Calculated properties

Within PBEsol, HfNbPd (P4/nmm) is found to have a near-Fermi-level density of states (DOS, window half-width ≈ 0.4 eV) of 0.757 states/eV per atom.